First-principles data

When VMo2 (I4/mmm) is calculated with optB88-vdW, the calculated band-gap energy is 0.00 eV.